crystal & symmetry & case & theory & remark & energy of substitution [eV] \\
\hline
beta-MoSi$_{2}$ & P6$_{2}$22 & Pd on the Si site, 1/18 substitution & SCAN+rVV10 & doubtful: it includes the strain energy of another functional's geometry & 0.9 \\
hexagonal MoN & P6$_{3}$/mmc & Pt on the Mo site (site 2 of 2), 1/16 substitution & r2SCAN+SOC & doubtful: it includes the strain energy of another functional's geometry & 4.5 \\
Ti2Hf2MoC5 & R-3m & Sc substituting for Hf, 1 in 8 & HSE06 & doubtful: it includes the strain energy of another functional's geometry & 0.5 \\
MgCd5SeTe5 & Pm & Br substituting for Se, 1 in 4 & LDA & doubtful: it includes the strain energy of another functional's geometry & 0.5 \\
tetragonal Cr$_{2}$Co & I4/mmm & Rh on the Co site, 1/9 substitution & PBEsol & - & 0.3 \\
trigonal Hf$_{3}$Zr$_{3}$FeBi$_{2}$ & P31m & Sc on the Zr site, 1/9 substitution & PET-OMat-S (machine-learned potential) & - & -0.2 \\
Sr2Ni4Ga3Sn & C222 & Fe substituting for Ni (site 2 of 3), 1 in 12 & r²SCAN & - & 1.1 \\
Sc9Al3O2 & P-3m1 & Sn substituting for Al (site 1 of 2), 1 in 6 & vdW-DF3-opt2 & doubtful: it includes the strain energy of another functional's geometry & -0.6 \\
tetragonal CuGaBr$_{4}$ & I$\bar{4}$ & Te on the Br site, 1/20 substitution & MACE-MPA-0 (machine-learned potential) & - & 1.6 \\
Nb2W2S5Se3 & P1 & Cl substituting for Se (site 1 of 3), 1 in 6 & PET-MAD-S 1.6 (machine-learned potential) & doubtful: it includes the strain energy of another functional's geometry & 0.4 \\
rhombohedral VNb$_{2}$TaC$_{4}$ & R$\bar{3}$m & B on the C site (next to 3 Nb and 3 Ta), 1/16 substitution & HSE06 & - & 0.0 \\
tetragonal Fe$_{2}$CoNi$_{9}$ & P4/mmm & Mn on the Co site, 1/4 substitution & r²SCAN & - & -1.0 \\
orthorhombic InGaAs$_{2}$ & Pmm2 & Cd on the In site (site 1 of 2), 1/6 substitution & vdW-DF2 & - & 0.6 \\
NiGa5 & I4/mcm & Mn substituting for Ni, 1 in 4 & r²SCAN & doubtful & 1.2 \\
monoclinic RbVP$_{2}$S$_{7}$ & C2 & Sb on the S site (site 2 of 4), 1/28 substitution & PBEsol & - & 1.9 \\
trigonal CdHg$_{2}$Zn$_{5}$S$_{8}$ & P3m1 & Se on the S site (site 5 of 8), 1/24 substitution & r2SCAN+D3(BJ)-ATM & - & 0.3 \\
fcc Fe & Fm$\bar{3}$m & substitutional Al, 1/27 substitution & optB88-vdW & doubtful: it includes the strain energy of another functional's geometry & -1.3 \\
In3Ga2Al3As8 & P222 & Sn substituting for In (site 2 of 3), 1 in 6 & r2SCAN+D3(BJ) & - & 1.4 \\
HfSi2 & C2/c & Zn substituting for Si (next to 6 Hf and 2 Si), 1 in 20 & PBEsol & - & 0.3 \\
tetragonal Hf$_{2}$Co$_{6}$B & P4/mmm & vanadium on the Hf site, 1/8 substitution & r²SCAN & doubtful & 1.1 \\
orthorhombic K$_{2}$H$_{2}$AlOF$_{5}$ & Cmcm & Co on the Al site, 1/4 substitution & r2SCAN+rVV10 & doubtful: it relaxed to a cell whose proportions differ from the given one's by over 8% & 6.8 \\
orthorhombic Zn$_{2}$GaNO$_{2}$ & Cmc2$_{1}$ & Pb on the Ga site, 1/6 substitution & r2SCAN+rVV10 & - & 3.9 \\
monoclinic SrNb$_{2}$V$_{2}$O$_{11}$ & Cm & Sn on the vanadium site (site 1 of 2), 1/4 substitution & r²SCAN & - & 6.6 \\
α-MoB2 & P6/mmm & Li substituting for Mo, 1 in 18 & HSE06 & - & -1.4 \\
monoclinic Sc$_{3}$Zn$_{9}$Al$_{2}$ & C2/m & Nb on the Sc site (12-fold site), 1/6 substitution & r2SCAN+rVV10+SOC & doubtful: it includes the strain energy of another functional's geometry & 1.6 \\
Pd3S & Cmcm & Bi substituting for Pd (9-fold site), 1 in 24 & r²SCAN & - & 1.0 \\
tetragonal MgGa$_{2}$SiN$_{4}$ & I$\bar{4}$2m & Ge on the Ga site, 1/10 substitution & LDA & doubtful: it includes the strain energy of another functional's geometry & 2.7 \\
pyrite-type PdN$_{2}$ & - & Ti on the Pd site, 1/16 substitution & PBEsol & doubtful: the cell isn't fully relaxed & -2.4 \\
tetragonal NpPd$_{2}$Si$_{2}$ & I4/mmm & Ge on the Si site, 1/10 substitution & PBEsol & not the ground state & 0.4 \\
tetragonal LaMnGe & P4/nmm & In on the Ge site, 1/8 substitution & r2SCAN+rVV10 & doubtful: it includes the strain energy of another functional's geometry & 1.1 \\
monoclinic Pt$_{3}$Au & C2/m & Cd on the Au site, 1/9 substitution & HSE06 & - & -1.2 \\
chalcopyrite MgGeAs$_{2}$ & - & Ru on the Ge site, 1/8 substitution & HSE06 & doubtful: it includes the strain energy of another functional's geometry & 1.1 \\